First-principles data

HSE12s predicts that β-mercury tetraborate has a computed largest Eg near the Fermi energy of 4.278 eV and a computed energy gap between occupied and unoccupied states of 3.872 eV.
SevenNet-l3i5 (machine-learned potential) gives Mg2AlGa3O8 (R-3m, no. 166) a volume of 10.5 A^3/atom.